First-principles data

Mo1 S1 Se3 V1 (space group P3m1), neutral antisite vanadium on the Mo sublattice, 24-atom cell by DFT-LDA → density of states within about 0.4 eV of the Fermi level 0.510 states/eV per atom, spin polarisation near the Fermi level -12.64 %, net spin moment of the cell 2.639 μB, largest spin moment on one atom 0.696 μB
Si4 Ti1 Zr1 (space group P2/c), (001) surface, 8.5 Å film by vdW-DF-C09 → work function 3.80 eV
HfZr3O8 (space group P-42m) by GGA-PBE → lattice constant a 5.111 Å, lattice constant c 5.267 Å, density 7.001 g/cm³, mean distance to the nearest neighbour 2.071 Å, mean distance from Zr to its 4 nearest neighbours 2.082 Å
I1 Sb1 Te2 (space group Pmma), (001) surface, 17.0 Å film by r²SCAN → calculated band gap 0.00 eV